[DFT (PBEsol)] Y3Zn2Ga (space group P4/mmm): lowest optical phonon at the zone centre (negative if imaginary) = 83.50 cm⁻¹, resistivity from phonons at 300 K (in the basal plane) = 53.41 μΩ cm, resistivity from phonons at 300 K (along c) = 61.41 μΩ cm, electron-phonon coupling constant λ = 0.533, electrons' mean free path at 300 K = 3.672 nm
[DFT-LDA] AuBiOSe (space group Cmme): lowest optical phonon at the zone centre (negative if imaginary) = 18.55 cm⁻¹
[r2SCAN meta-GGA] CsTlCaBrI3 (space group Imm2): lowest optical phonon at the zone centre (negative if imaginary) = -30.86 cm⁻¹
[DFT-LDA] ScIr2Ga (space group Fm-3m), biaxially strained by +2% in the (110) plane: lowest optical phonon at the zone centre (negative if imaginary) = 146.2 cm⁻¹
[SOGGA] Na5H4Cl (space group Immm): lowest optical phonon at the zone centre (negative if imaginary) = -36.71 cm⁻¹, mean electronic relative permittivity = 3.120, long-wavelength refractive index (mean over directions) = 1.766
[rVV10] HfSnSe2Te2 (space group P-3m1): lowest optical phonon at the zone centre (negative if imaginary) = 22.04 cm⁻¹
[DFT (PBEsol)] InGa5BAs7 (space group R3m), +3% strain along the [0001] axis, no transverse cell relaxation: lowest optical phonon at the zone centre (negative if imaginary) = 32.63 cm⁻¹
[r2SCAN meta-GGA] Y2ZnCo3 (space group R-3m) (remark: doubtful: it relaxed to a cell whose proportions differ from the given one's by over 8%): lowest optical phonon at the zone centre (negative if imaginary) = 109.0 cm⁻¹
[DFT (PBEsol)] Sr2AuAl (space group R3m): lowest optical phonon at the zone centre (negative if imaginary) = 74.61 cm⁻¹, resistivity from phonons at 300 K (in the basal plane) = 35.34 μΩ cm, resistivity from phonons at 300 K (along c) = 48.07 μΩ cm, electron-phonon coupling constant λ = 0.392, electrons' mean free path at 300 K = 5.924 nm
[DFT (PBEsol)] AlPt2Ga (space group I4/mmm): lowest optical phonon at the zone centre (negative if imaginary) = 78.13 cm⁻¹
[DFT (PBEsol)] double perovskite barium zinc tungstate: lowest optical phonon at the zone centre (negative if imaginary) = 105.5 cm⁻¹
[rVV10] ZrTe2 (space group R-3m), -0.5% biaxial strain in the (0001) plane: lowest optical phonon at the zone centre (negative if imaginary) = 94.01 cm⁻¹
[r2SCAN meta-GGA] In3Se2S2 (space group C2/m), -4.5% equibiaxial strain in (001), other strain components zero: lowest optical phonon at the zone centre (negative if imaginary) = 63.38 cm⁻¹
[r2SCAN meta-GGA] ScHfRuFe (space group F-43m): lowest optical phonon at the zone centre (negative if imaginary) = 168.0 cm⁻¹
[DFT (PBEsol)] HfZr2GeO8 (space group Cmm2): lowest optical phonon at the zone centre (negative if imaginary) = 64.78 cm⁻¹, mean electronic relative permittivity = 5.002, long-wavelength refractive index (mean over directions) = 2.236
[PET-OMat-S (machine-learned potential)] AlMo7 (space group P4/mmm): lowest optical phonon at the zone centre (negative if imaginary) = 130.6 cm⁻¹
[PET-OMat-S (machine-learned potential)] AgAl5 (space group P-3m1): lowest optical phonon at the zone centre (negative if imaginary) = 59.31 cm⁻¹
[MACE-MPA-0 (machine-learned potential)] Ag2PbSe2O8 (space group R-3m): lowest optical phonon at the zone centre (negative if imaginary) = -94.53 cm⁻¹
[r2SCAN meta-GGA] Al3B2Sb5 (space group Imm2): lowest optical phonon at the zone centre (negative if imaginary) = 56.25 cm⁻¹, mean lattice thermal conductivity at 300 K = 29.22 W/(m K), mean lattice thermal conductivity at 300 K with a single isotope of each element = 30.69 W/(m K)
[DFT (PBEsol)] β-molybdenum digermanide, -1.2% strain applied along the [100] axis: lowest optical phonon at the zone centre (negative if imaginary) = 194.4 cm⁻¹
[DFT (PBEsol)] InAl2As2Bi (space group P3m1), keeping the InAl2As2Sb lattice: lowest optical phonon at the zone centre (negative if imaginary) = 29.89 cm⁻¹
[rVV10] nitrogen oxychloride (space group P2_1/c), at p = 4 GPa: lowest optical phonon at the zone centre (negative if imaginary) = 63.70 cm⁻¹
[PET-OMat-S (machine-learned potential)] Co4NiPd3Si4 (space group I-42m), keeping the Pt4NiPd3Si4 lattice: lowest optical phonon at the zone centre (negative if imaginary) = -98.35 cm⁻¹
[PET-OMAD-S (machine-learned potential)] TiNbIn2 (space group P4/mmm): lowest optical phonon at the zone centre (negative if imaginary) = 130.4 cm⁻¹